{"formula": "aluminum nitride", "case": "+3% shear deformation between [1-100] and [11-20]", "xc": "PBEsol", "elastic strain energy [meV/atom]": 3.569, "τ_shear [GPa]": 3.637}
{"formula": "ordered Sn0.75Ge0.25O2", "sg": "P-4m2, No. 115", "case": "-2% (110) biaxial strain", "xc": "r2SCAN", "elastic strain energy [meV/atom]": 6.857, "mean in-plane normal stress in the tension-positive convention [GPa]": -4.319}
{"formula": "ordered Al0.25In0.75P", "sg": "P-43m, No. 215", "case": "under uniaxial strain of -3% in the [111] direction, other dimensions fixed", "xc": "PBEsol", "elastic strain energy [meV/atom]": 9.231, "uniaxial stress σ (positive in tension) [GPa]": -4.148}
{"formula": "Mg6SO3Se2", "sg": "P1", "case": "+3% biaxial strain in the (100) plane", "xc": "r2SCAN", "elastic strain energy [meV/atom]": 13.84, "mean in-plane normal stress in the tension-positive convention [GPa]": 4.123}
{"formula": "WCo", "sg": "Pmma, No. 51", "case": "+1.5% biaxial strain in (001), no Poisson relaxation", "xc": "PET-MAD-S 1.6 (machine-learned potential)", "elastic strain energy [meV/atom]": 11.67, "mean in-plane normal stress in the tension-positive convention [GPa]": 9.400}
{"formula": "Bi2Te2O7", "sg": "C2/m, No. 12", "case": "-1% strain applied along the [100] axis", "xc": "r2SCAN", "elastic strain energy [meV/atom]": 0.506, "uniaxial stress σ (positive in tension) [GPa]": -0.947}
{"formula": "stannite Cu2ZnSiTe4", "sg": "I-42m", "case": "+2.4% biaxial strain in the (100) plane, other dimensions held", "xc": "PBEsol", "elastic strain energy [meV/atom]": 11.38, "mean in-plane normal stress in the tension-positive convention [GPa]": 2.769}
{"formula": "ordered PbS0.6Se0.4", "sg": "R-3m, No. 166", "case": "-4.5% strain applied along the [0001] axis", "xc": "LDA", "elastic strain energy [meV/atom]": 8.369, "uniaxial stress σ (positive in tension) [GPa]": -2.116}
{"formula": "HgZn3STe3", "sg": "P3m1", "case": "+0.8% biaxial strain in the (10-10) plane", "xc": "r2SCAN", "elastic strain energy [meV/atom]": 0.983, "mean in-plane normal stress in the tension-positive convention [GPa]": 0.688}
{"formula": "Sr2HgO2Cl2", "sg": "C2/m, No. 12", "case": "+0.5% (001) biaxial strain", "xc": "PBEsol", "elastic strain energy [meV/atom]": 0.094, "mean in-plane normal stress in the tension-positive convention [GPa]": 0.141}
{"formula": "LiIBr2", "sg": "P6_3/mmc, No. 194", "case": "under uniaxial strain of +2% in the [1-100] direction, other dimensions fixed", "xc": "r2SCAN", "elastic strain energy [meV/atom]": 0.821, "uniaxial stress σ (positive in tension) [GPa]": 0.404}
{"formula": "corundum V2O3", "sg": "R-3c", "case": "-2% biaxial strain in the (10-10) plane", "xc": "r2SCAN", "remark": "doubtful", "elastic strain energy [meV/atom]": 2.876, "mean in-plane normal stress in the tension-positive convention [GPa]": -4.095}
{"formula": "zinc hexafluorotitanate", "sg": "Fm-3m, No. 225", "case": "+3% (001) biaxial strain", "xc": "r2SCAN", "elastic strain energy [meV/atom]": 15.83, "mean in-plane normal stress in the tension-positive convention [GPa]": 5.221}
{"formula": "silicon carbide", "sg": "P-6m2, No. 187", "case": "+1% strain applied along the [11-20] axis", "xc": "GFN1-xTB (tight binding)", "elastic strain energy [meV/atom]": 1.697, "uniaxial stress σ (positive in tension) [GPa]": 3.429}
{"formula": "strontium orthogermanate", "sg": "Ama2, No. 40", "case": "-2% (010) biaxial strain", "xc": "SevenNet-l3i5 (machine-learned potential)", "elastic strain energy [meV/atom]": 3.692, "mean in-plane normal stress in the tension-positive convention [GPa]": -1.847}
{"formula": "silver aluminum sulfide", "sg": "R-3m, No. 166", "case": "+2% (0001) biaxial strain", "xc": "r2SCAN", "elastic strain energy [meV/atom]": 6.766, "mean in-plane normal stress in the tension-positive convention [GPa]": 2.730}